Calculated properties

| crystal | symmetry | case | functional | remark | result |
|---|---|---|---|---|---|
| NbHf₄TiC₆ | P3m1, trigonal | neutral V_C (site 4 of 6), cell size N_atoms = 48 | r2SCAN | - | N(E) within ~0.4 eV of EF 0.205 states/eV per atom |
| TiHf₂N₃ | P2₁/m, monoclinic | - | r2SCAN | - | cell parameter a 5.443 Å; cell length b 3.151 Å; cell length c 7.681 Å; density 11.27 g/cm3; mean nearest-neighbour (NN) spacing 2.189 Å; interaxial angle β in the conventional cell 90.17 deg |
| Al₄Ni₂PtIr | I4mm, tetragonal | (100)-oriented surface, film thickness 10.1 Å | LDA | - | work function 5.1 eV |
| PdZrSb | Pnma, orthorhombic | - | optB88-vdW | - | N(E) within ~0.4 eV of EF 0.513 states/eV per atom |
| Zr2Cu3Ga | Fmmm | - | r2SCAN | doubtful | cell parameter a 5.948 Å; cell length b 8.578 Å; cell length c 14.85 Å; mean interatomic distance between gallium and its 3 nearest neighbouring atoms 2.474 Å |
| HfVSe3Te | Cm | sheet, 1 layer | r2SCAN+D3(BJ) | doubtful | work function 5.5 eV |
| InTi₈ | I4/mmm, tetragonal | (001)-oriented surface, film thickness 5.9 Å | SG4 | doubtful: it includes the strain energy of another functional's geometry | surface formation energy 1.9 J m⁻² |
| AgZr₂S₄ | Fd3̄m, cubic | Se_S, site fraction 1/32 | vdW-DF-cx | doubtful: it includes the strain energy of another functional's geometry | substitution energy 0.6 eV |
| InBN₂ | I4̄2d, tetragonal | (110)-oriented surface, film thickness 6.3 Å | PBEsol | - | ionization energy 4.9 eV |
| NbGdO₄ | C2/c, monoclinic | (110)-oriented surface, film thickness 9.6 Å | HSEsol | - | ionization energy 6.2 eV |
| Bi₂MgSrCs₂ | P4̄m2, tetragonal | - | HSE06 | - | conduction-band effective mass 0.13 mₑ |
| ordered HgS₀.₂₅Se₀.₇₅ | P3m1, trigonal | As_S, site fraction 1/4 | LDA | doubtful: it includes the strain energy of another functional's geometry | substitution energy 1.5 eV |
| NbLiO₂ | R3m, rhombohedral | (112̄0)-oriented surface, film thickness 8.7 Å | PBEsol | - | surface formation energy 2.5 J m⁻² |
| Ga₇N₃As₄ | R3, rhombohedral | - | HSE06 | - | calculated max. energy gap near EF 1.312 eV; calculated HOMO-LUMO gap 1.312 eV |
| Al₁₂W | Im3̄, cubic | Si_Al, site fraction 1/24 | TM | doubtful: it includes the strain energy of another functional's geometry | substitution energy 0.0 eV |
| Sc₃MgO | Pm3̄m, cubic | neutral V_O, cell size N_atoms = 40 | r2SCAN | - | N(E) within ~0.4 eV of EF 0.710 states/eV per atom |
| 2H-NbTe2 | P63/mmc | - | rVV10 | - | N(E) within ~0.2 eV of EF 0.996 states/eV per atom |
| FeRh2Al3 | P4/mmm | - | PBEsol | - | bulk modulus 207 GPa |
| B₄P₂AsSb | P4̄m2, tetragonal | neutral Sb_B (next to 2 P and 2 Sb), cell size N_atoms = 32 | HSE06 | - | calculated HOMO-LUMO gap 0.000 eV |
| GaCo₂Zr₅ | I4/mcm, tetragonal | Sn_Ga, site fraction 1/4 | PBEsol | - | substitution energy -0.1 eV |
| Ni₆VGe₆ | P6/mmm, hexagonal | (101̄1)-oriented surface, film thickness 7.5 Å | r2SCAN | - | surface formation energy 1.3 J m⁻² |
| Pd₈Pt₄Ti₃Zr | I4/mmm, tetragonal | - | r2SCAN+SOC | - | E_mix (ref. ZrPtPd₂ and TiPtPd₂, both P4/mmm) 4.218 meV atom⁻¹ |
| InAuSb | P3m1, trigonal | - | HSEsol | - | N(E) within ~0.2 eV of EF 0.466 states/eV per atom; average electron speed at the Fermi level 11.06 10⁵ m/s |
| HgPb₂S₃ | C2/m, monoclinic | (010)-oriented surface, film thickness 14.8 Å | LDA | - | electron affinity 4.6 eV |